r²SCAN gives Pt at the Σ13 (510) symmetric tilt grain boundary about [001] in bcc Mo (Mo substitutional site, 2.2 Å off the boundary plane, 1 solute/0.76 nm²) (remark: this method missed its lab check) a segregation energy from a substitutional site in bulk Mo (negative if bound) of -0.87 eV.